| compound | symmetry | case | theory | result |
|---|---|---|---|---|
| ScAl2Si | I-4m2, #119 | point defect Pb_Si, Pb doping level: 11.1% | DFT-HSE06 | electronic density of states near the Fermi level (within about 0.4 eV) 0.299 states/eV per atom |
| PaO2 (protactinium dioxide) | Fm-3m, #225 | (110)-oriented surface, 9.5 Å slab | r²SCAN+D4 | workfunction 2.1 eV |